First-principles data

Fm-3m ThSe(100) on F-43m CdS(110), fit 2 was studied in r²SCAN+rVV10 (remark: this method failed a lab check: work of separation), where its separation work equals 1.09 J m⁻².

Within r²SCAN+rVV10, the rhombohedral B6P(0001)/hexagonal MoTe2(0001) interface is found to have a separation work of 0.753 J m⁻², a smallest cross-interface atomic separation of 2.40 Å and an interface dipole (ID) of 0.243 eV.

Within r²SCAN+rVV10, the orthorhombic HfSi2(010)/C49 ZrSi2(010) interface, coincidence cell 2 is found to have a separation work of 4.88 J m⁻², a smallest cross-interface atomic separation of 2.72 Å and an interfacial contact potential of 0.415 eV.

face-centered cubic Pd(100) on a cubic HfPdSn(100) substrate was studied in r²SCAN+rVV10 with HSE06 band edges (remark: this method failed a lab check: a barrier's change between two metals on one substrate), where its electron barrier height equals 0.345 eV and its hole barrier height equals 0.236 eV.